First-principles data

N12 run on ScInS2 [#194], -4.5% biaxial strain in (0001), no Poisson relaxation (remark: without LO-TO splitting) finished: top zone-centre optical mode = 399 cm⁻¹
r2SCAN run on Rb2CuAuC4 [#47], under 1 GPa (remark: without LO-TO splitting) finished: top zone-centre optical mode = 2048 cm⁻¹
HSE06 run on Cd3Hg3Se2S4 [Cm] (remark: without LO-TO splitting) finished: top zone-centre optical mode = 282 cm⁻¹
PBEsol run on Ga3NPAs [#44] (remark: without LO-TO splitting) finished: top zone-centre optical mode = 456 cm⁻¹
r2SCAN run on Pd2AuSn2 [#164] (remark: without LO-TO splitting) finished: top zone-centre optical mode = 171 cm⁻¹
vdW-DF2 run on ordered GaTe0.5Se0.5 [#187], [11-20] axis strained uniaxially by +2.4% (remark: without LO-TO splitting) finished: top zone-centre optical mode = 253 cm⁻¹
PBEsol run on Ag2Zn2TeO6 [#12], under 8 GPa (remark: without LO-TO splitting) finished: top zone-centre optical mode = 624 cm⁻¹
r2SCAN run on ordered W0.5Mo0.5O3 [#160], under 6 GPa (remark: without LO-TO splitting) finished: top zone-centre optical mode = 1100 cm⁻¹